First-principles data

1. an O vacancy with added H near the interface of amorphous HfO2 on amorphous InGaZn4O7, 6.7 Å into the amorphous InGaZn4O7 from interface 1: HISS (remark: one site in one model; a lower structure may be missing; not checked against measurements) binding energy E$_b$ referenced to an isolated H atom, positive for a bound state, for the Fermi level at the conduction band minimum of amorphous InGaZn$_4$O$_7$ 2.36 eV
2. wurtzite AlN with Y on 8.33% of the cation sites, (0001) film at +1% biaxial strain, one quasi-random Al44Y4N48 cell: PBEsol (remark: not checked against measurements) c-axis longitudinal acoustic velocity with piezoelectric stiffening 9.61 km/s
3. amorphous In-Ga-Zn-O (In:Ga:Zn = 2:1:2), O atom (bonded to 2 In and 1 Zn; 3.37 Å from the defect) at an O vacancy (charge 0; the missing O was bonded to 3 In; nearest metals In at 1.8 Å, In at 1.9 Å, In at 2.5 Å, In at 3.2 Å and Zn at 3.5 Å): r2SCAN (remark: such values missed their lab check; a learned potential made the glass) C_Q(¹⁷O) -3.15 MHz, quadrupolar asymmetry 0.29
4. hydroxylated ($\bar{1}$11) surface of monoclinic HfO$_2$ with 2.3 terminal and 2.3 bridging OH groups per nm², S atom (bonded to H and C, and to Hf of the surface; donating an H bond to O) of intact adsorbed MeSH, 0.76 nm⁻² coverage: PBEsol ΔSCF on r2SCAN+rVV10 geometries (remark: not checked against measurements) core-level S 2p3/2 binding-energy shift (relative to S bonded to H and C in gaseous MeSH) -1.12 eV
5. reaction TeO$_2$F$_2$(g) + e⁻ → TeOF$_2$⁺(g) + O(g) + 2e⁻: PBE0-D3(BJ)//ωB97X-D3(BJ) (remark: not checked against measurements) minimum energy thermochemically required for the reaction at 0 K 12.70 eV
6. monoclinic (P21/c) Hf0.5Zr0.5O2 with Al on 6.25% of the cation sites and compensating vacancies on 1.56% of the O sites, clamped to the polar phase's (111) plane at +2% biaxial strain, in its own lowest orientation, one quasi-random Hf15Zr15Al2O63 cell: r2SCAN+rVV10 CN_eff(Al) 5.4, mean Al bond length 1.947 Å, CN_eff(Hf) 6.6, mean Hf bond length 2.121 Å, CN_eff(Zr) 6.6, mean Zr bond length 2.130 Å
7. Sc substituting for Al at the asymmetric 35.4° grain boundary (1 -4 1)/(-11 -4 5) (Σ27) in L12 Al3Sc, lowest-energy of the configurations sampled, 3.76 antisite atoms nm⁻²: RPBE (remark: not checked against measurements) mean segregation energy E$_{seg}$ per antisite atom referenced to a substitutional site in bulk Al$_3$Sc (negative = favorable) -1.10 eV
8. O-deficient site (V_O) with added N close to the a-Al$_2$O$_3$/a-In$_3$GaZn$_2$O$_8$ interface, distance from interface 1 into the amorphous Al$_2$O$_3$: 5.2 Å: HISS (remark: one site in one model; not checked against measurements) binding energy of N relative to a free N atom (positive if bound), charge state +1 before and after binding 4.59 eV, binding energy of N relative to a free N atom (positive if bound), charge state 0 before and after binding 6.51 eV
9. Ta in place of one Nb atom in the top plane of the Nb(110) surface: BEEF-vdW on rescaled rev-vdW-DF2 geometries (remark: the same calculation in rev-vdW-DF2 missed its lab check on pure metals) E$_{sub}$ (Ta replacing Nb, solid Ta and Nb as references) 0.18 eV, impurity segregation energy, E(this site) − E(same site type 4.6 Å deep) 0.20 eV
10. Ar + Hf system (two neutral atoms in free space), spin treatment: unrestricted, state: lowest found: scalar-relativistic ωB97M-V (remark: unlike r2SCAN's) number of spin-up minus spin-down electrons with the atoms 0.4 Å apart 0.00, number of spin-up minus spin-down electrons with the atoms 1 Å apart 0.00, number of spin-up minus spin-down electrons with the atoms 1.1 Å apart 2, number of spin-up minus spin-down electrons with the atoms 1.2 Å apart 2, number of spin-up minus spin-down electrons with the atoms 1.3 Å apart 2, number of spin-up minus spin-down electrons with the atoms 1.4 Å apart 2
11. Cl at the coincidence interface of Mo(110) with N-terminated wurtzite AlN(000-1), one solute atom per 0.84 nm², matched at 6:5 surface cells, rotated by 19.5°, AlN strained by 1.4% and -0.6%: r2SCAN (remark: this method missed its lab check; an idealized interface, with no sites tried inside the AlN) change in ideal work of separation per segregant atom, Rice-Wang thermodynamic model, segregant on the Mo fracture surface (negative if embrittling) -3.42 eV, areal change in interface separation energy caused by the solute, solute left on the Mo surface -0.65 J/m²
12. SiI$_2$ adsorbed on the Co/Si-terminated CoSi$_2$(110) surface: rev-vdW-DF2 (remark: this method missed its lab check; an adsorbate has partly split) adsorption energy E$_{ads}$ (negative = bound) -2.68 eV, formation energy referenced to gas-phase HI, SiH$_4$ and H$_2$ -2.76 eV
13. elementary step TiBr* → Ti* + Br* on C49-TiSi$_2$(021) with Si termination (cell axes a < c < b): optB88-vdW//rev-vdW-DF2 (remark: this method puts whole depositions too far uphill) surface reaction energy ΔE, each adsorbate in its own cell 0.70 eV
14. the aqueous cleavage of the Si-Si bond of Si(OH)3-SiH3 (a cluster model of silicon) by OH⁻, 2 further explicit waters, etchant at 1 mol/L, associative path: ωB97M-V/SMD//B3LYP-D4 (remark: this method missed its lab check; the change with temperature is unreliable) activation free energy at 80 °C (largest rise from the reactants or any earlier minimum) 47.1 kJ mol⁻¹, log10 of the pseudo-first-order Eyring rate constant per bond in s⁻¹ at 80 °C and 1 mol/L etchant 5.9
15. adsorbate-free Cu (111) facet, C atom (bonded to 3 H and Al; one of 2 alike) of intact adsorbed AlMe2Cl, 1.14 nm⁻² coverage: r2SCAN ΔSCF on r2SCAN+rVV10 geometries (remark: not checked against measurements) C 1s binding energy shift relative to C bonded to 3 H and Al in gas-phase AlMe2Cl, with the work function of the adsorbate-free surface added -2.27 eV, initial-state part of the C 1s shift (relative to C bonded to 3 H and Al in gaseous AlMe2Cl, after adding the adsorbate-free surface's work function) 0.06 eV, final-state (screening) part of the C 1s shift (relative to C bonded to 3 H and Al in gaseous AlMe2Cl, after adding the adsorbate-free surface's work function) -2.33 eV
16. an isolated pair of neutral Ti and As atoms, lowest electronic state found, relative to the separate atoms: scalar-relativistic LDA (remark: not checked against measurements) interatomic potential at 1.2 Å 40.54 eV, interatomic potential at 1.3 Å 25.35 eV, interatomic potential at 1.4 Å 15.01 eV, interatomic potential at 1.5 Å 8.273 eV, interatomic potential at 1.6 Å 3.377 eV, interatomic potential at 1.8 Å -1.982 eV
17. amorphous In-Ga-Zn-O (In:Ga:Zn = 3:1:2), In atom (bonded to 6 O; 3.12 Å from the defect) at interstitial H (charge -1; as a hydroxyl; nearest metals Zn at 2.4 Å, Zn at 2.4 Å, In at 2.6 Å, In at 2.7 Å and In at 2.9 Å): r2SCAN (remark: such values missed their lab check, which had only other elements; a learned potential made the glass; the structure isn't a minimum in HSE06; it may ionize in a larger cell; metals trap two of the electrons, and in HSE06 such forms are almost never as stable as charge +1; includes a lasting rearrangement of the glass) indium-115 quadrupolar coupling C_Q 88 MHz, quadrupolar asymmetry 0.43
18. breakdown of Ir(CH$_2$CHCH$_2$)$_3$ already adsorbed on Al/Ir-terminated IrAl(110) into Ir(CH$_2$CHCH$_2$)$_2$* and CH$_2$CHCH$_2$*: RPBE//rev-vdW-DF2 (remark: only an estimate, as no saddle converged) transition-state energy relative to the gas-phase reactant 1.33 eV
19. cubic Y2O3 (Ia-3), N on O's site, charge 0, spin 1/2, about C1 symmetry, nucleus: N with 4 Y at 2.29 to 2.42 Å, part of the defect and with the most spin: HSE06 N$_p$↑ − N$_p$↓ in the atom's PAW sphere 0.517 electrons
20. methylated amorphous SiO$_2$ with 2.8 Si-CH$_3$/nm² and 1.4 OH/nm² (model of SiOCH), SiH3Cl adsorbed, in-plane cell area 1.45 nm²: transition-state theory on ωB97M-V//r2SCAN+rVV10 (remark: not checked against measurements; one patch of a glass that a learned potential made; the slab may have a lower form) Arrhenius activation energy E$_a$,des for desorption of the intact molecule, T = 250 °C 0.36 eV, lg(k$_{des}$/s⁻¹), molecular desorption, T = 150 °C 11.0, lg(k$_{des}$/s⁻¹), molecular desorption, T = 250 °C 11.8, lg(k$_{des}$/s⁻¹), molecular desorption, T = 350 °C 12.3, lg(k$_{des}$/s⁻¹), molecular desorption, T = 450 °C 12.7
21. gas-phase dissociative ionization e⁻ + ZrMeCl2 → ZrCl2 + CH3⁺ + 2 e⁻: ωB97M-V//ωB97X-D3(BJ) (remark: not checked against measurements) minimum energy thermochemically required for the reaction at 0 K 12.91 eV
22. amorphous Si$_3$N$_4$ with 4.3 NH$_2$ and 4.3 NH per nm², with adsorbed HBr, undissociated, 0.86 molecules/nm²: ωB97M-V//r2SCAN+rVV10 (remark: not checked against measurements; one small patch, and a learned potential made the glass; the surface is metastable, as it has a lower form; at best metastable, as a reacted form is lower in r2SCAN+rVV10) adsorption energy (negative if bound) -0.33 eV
23. a-Ga-Zn-O (cation ratio Ga:Zn = 1:5), O atom (bonded to 1 Ga and 3 Zn; 3.26 Å from the defect) at interstitial H (charge -1; as H on metal; nearest metals Zn at 1.6 Å, Zn at 1.7 Å, Zn at 3.2 Å, Zn at 3.2 Å and Zn at 3.2 Å): r2SCAN (remark: such values missed their lab check; a learned potential made the glass; usually not the lowest form at this charge) C_Q(¹⁷O) 2.54 MHz, quadrupolar asymmetry 0.87
24. W (Im$\bar{3}$m), Si impurity: PBEsol on r2SCAN geometries (remark: the same calculation in r2SCAN missed its lab check on differences between solutes) equilibrium activation enthalpy of vacancy-assisted diffusion, with its most stable site as the zero of energy 4.98 eV
25. PtAl2 (Fm-3m), (331) surface, outer planes as cut: Al/Al/Pt/Al at depths of 0.0/0.7/1.0/1.4 Å: RPBE//rev-vdW-DF2 (remark: not checked against measurements; the surface reconstructs far from this termination) E$_{surf}$ (at mid-range chemical potentials) 1.13 J/m²
26. sapphire (Al$_2$O$_3$), nitrogen–nitrogen defect pair ($\mathrm{N_{O}}$–$\mathrm{N_{O}}$), charge +1, spin 1/2, about C1 symmetry, nucleus: Al with 4 O at 1.76 to 2.22 Å and 2 N at 1.86 to 2.05 Å, 2.05 Å from the atom with the most spin: HSE06 (remark: the isotropic part lacks core polarization) smallest-magnitude principal value of the ²⁷Al hyperfine tensor -14.4 MHz, intermediate-magnitude principal value of the ²⁷Al hyperfine tensor -25.5 MHz, principal ²⁷Al hyperfine coupling of largest magnitude -26.7 MHz
27. otherwise Cl-passivated Si(001)-2×1 surface with rebonded SB steps, reaction Cl* + H* → HCl(g) (recombinative desorption) at two neighbouring rebonded atoms at a step's foot (Ge-Cl and Ge-H), in-plane supercell area 4.73 nm²: transition-state theory on HSE06-D3(BJ)//r2SCAN+rVV10 with a CCSD(T) cluster correction (remark: r2SCAN+rVV10 missed its lab check on barriers; a state with two lone dangling bonds may have a lower, spin-polarized form; the products lie above the transition state; the saddle may be that of another motion) common logarithm of the reaction rate constant over the barrier (s⁻¹) at T = 400 °C -0.5, common logarithm of the reaction rate constant over the barrier (s⁻¹) at T = 600 °C 2.9, common logarithm of the reaction rate constant over the barrier (s⁻¹) at T = 800 °C 5.1, common logarithm of the reaction rate constant over the barrier (s⁻¹) at T = 1000 °C 6.5
28. MFM capacitor at V = 0 (film: Pca21 Hf$_{0.5}$Zr$_{0.5}$O$_2$ (111), both electrodes: Ru (0001)), 6 cation planes thick, ordered alloy, hcp Ru strained to fit the film, abrupt single-domain model, polarization counted from cubic fluorite, with 1/2 O added and 1/2 H added for each outermost cation at its top interface, polarized toward the top interface, planes counted from the interface that the polarization points away from: r2SCAN+rVV10 (remark: not checked against measurements; the film became distorted at an interface) mean Bader charge per cation in cation plane 1 2.58 e, mean Bader charge per cation in cation plane 2 2.67 e, mean Bader charge per cation in cation plane 3 2.67 e, mean Bader charge per cation in cation plane 4 2.67 e, mean Bader charge per cation in cation plane 5 2.67 e, mean Bader charge per cation in cation plane 6 2.61 e
29. amorphous In-Ga-Zn-O (In:Ga:Zn = 10:1:1), O atom (bonded to 2 In and 1 Ga; 2.82 Å from the defect) at an O vacancy holding one H (charge +1; as H on metal; the missing O was bonded to 3 In; nearest metals In at 1.9 Å, In at 2.2 Å, In at 2.8 Å, In at 3.3 Å and In at 3.6 Å): LAK on r2SCAN geometries (remark: such values missed their lab check; a learned potential made the glass) C_Q(¹⁷O) 4.84 MHz
30. Mo(110) with 3.6 Cl/nm² on the terrace, etch step *MoCl2 + *Cl → MoCl3(g) (the Mo is an adatom, and takes Cl from the terrace), 1.12 nm² slab cell: r2SCAN+rVV10 (remark: other bonds change too) Bader charge of the reacting Cl atom at the transition state -0.67 e
31. Σ13 (431)[-111] symmetric tilt grain boundary in rock-salt TiN: LAK + Landauer transport (remark: the same calculation in r2SCAN missed its lab check on pure metals' clean boundaries) resistance-area product 0.938 fΩ m², mean electron reflectivity 54.5 %, specific Landauer conductance (per unit area) 0.5806 ×10¹⁵ S/m²
32. gaseous CHFBrI, name: bromofluoroiodomethane: ωB97X-D3(BJ) E$_{ZPE}$ 0.552 eV, harmonic frequency of the softest vibrational mode 146 cm⁻¹, highest harmonic vibrational frequency 3183 cm⁻¹